Calculated properties

According to PET-OMat-S (machine-learned potential), niobium incorporated on the scandium sublattice (8-fold site) in Sc$_{5}$Si$_{3}$ (#193) (1 in 30) has a substitution energy of 0.45 eV.
According to HSE06, Nb substituting for Sc in rock-salt ScSe (Fm-3m) (1 in 16) (remark: doubtful) has a substitution energy of 2.21 eV.
According to HSE06, platinum incorporated on the zinc sublattice (site 1 of 2) in 4H-zinc monosulfide (1 in 16) (remark: doubtful: it includes the strain energy of another functional's geometry) has a substitution energy of 3.23 eV.
According to SevenNet-l3i5 (machine-learned potential), Hf substituting for Ti in Ti2NbTa2C5 (R-3m) (1 in 8) has a substitution energy of -0.07 eV.
At the PBEsol level, gadolinium incorporated on the niobium sublattice in CuAu-type NbIr (1 in 16) shows a substitution energy of 0.95 eV.
At the PBEsol level, Fe substituting for Ge in MnCo2Ge (Fm-3m) (1 in 8) shows a substitution energy of 1.14 eV.
According to r2SCAN+SOC, Se substituting for Zn in Ag2ZnSiO4 (Pc) (1 in 4) (remark: doubtful: it includes the strain energy of another functional's geometry) has a substitution energy of 4.19 eV.
At the PET-OMat-S (machine-learned potential) level, Cd substituting for Ta (3-fold site) in Ta3AlC2 (P63/mmc) (1 in 24) shows a substitution energy of 3.35 eV.
At the PET-OMAD-S (machine-learned potential) level, As substituting for P in IrPTe (Pca21) (1 in 8) shows a substitution energy of 0.43 eV.
According to MACE-MPA-0 (machine-learned potential), sulfur incorporated on the oxygen sublattice in Sr$_{2}$ZrAlO$_{6}$ (#139) (1 in 18) has a substitution energy of 2.50 eV.
At the HSE06 level, Pd substituting for Rh in Mg3TiRh4 (P4/mmm) (1 in 16) shows a substitution energy of -0.25 eV.
According to vdW-DF3-opt2, arsenic incorporated on the tin sublattice in dicalcium stannate (Ca$_{2}$SnO$_{4}$) (#55) (1 in 4) (remark: doubtful: it includes the strain energy of another functional's geometry) has a substitution energy of 2.58 eV.
At the vdW-DF-cx level, rhenium incorporated on the silicon sublattice (site 2 of 2) in silicon(IV) selenide (SiSe$_{2}$) (#14) (1 in 8) (remark: doubtful: it includes the strain energy of another functional's geometry) shows a substitution energy of 3.21 eV.
According to PET-OMat-S (machine-learned potential), zirconium incorporated on the calcium sublattice in SrCaSi$_{4}$ (#119) (1 in 5) has a substitution energy of 0.95 eV.
According to PET-OMat-S (machine-learned potential), gallium incorporated on the zinc sublattice (next to 2 S and 2 Se) in Cd$_{2}$Zn$_{3}$S$_{2}$Se$_{3}$ (#44) (1 in 9) has a substitution energy of 0.87 eV.
According to HSE06, Pd substituting for Cu in MgPtCuIn (F-43m) (1 in 8) has a substitution energy of -1.22 eV.
According to PBEsol, the point defect Ge_P in SrTiP2O8 (C2/c) (substituted fraction x = 1/8) has a substitution energy of 5.15 eV.
According to MACE-MPA-0 (machine-learned potential), Mn substituting for Cu in AuCuZn2 (Pmmn) (1 in 8) has a substitution energy of 0.28 eV.
According to r2SCAN, aluminum incorporated on the tin sublattice (site 3 of 3) in Pb$_{5}$Sn$_{3}$S$_{4}$Se$_{4}$ (#25) (1 in 6) has a substitution energy of 0.12 eV.
According to MACE-MPA-0 (machine-learned potential), Br substituting for S (next to 1 Cu and 3 Ti) in Cu2CoTi3S8 (R-3m) (1 in 16) has a substitution energy of 0.43 eV.
According to HSE06, lead incorporated on the silver sublattice in MgAg$_{2}$SnSe$_{4}$ (#121) (1 in 10) (remark: doubtful: it includes the strain energy of another functional's geometry) has a substitution energy of 0.84 eV.
At the r2SCAN+SOC level, lanthanum incorporated on the barium sublattice in BaMg$_{2}$AgGa (#107) (1 in 5) (remark: doubtful: it includes the strain energy of another functional's geometry) shows a substitution energy of -0.27 eV.
At the MACE-MPA-0 (machine-learned potential) level, copper incorporated on the silver sublattice in LaPd$_{4}$Ag$_{2}$ (#139) (1 in 8) shows a substitution energy of -0.01 eV.
At the PET-OMat-S (machine-learned potential) level, palladium incorporated on the copper sublattice (site 1 of 2) in copper(I) tetrathiophosphate (Cu$_{3}$PS$_{4}$) (#31) (1 in 12) shows a substitution energy of 0.63 eV.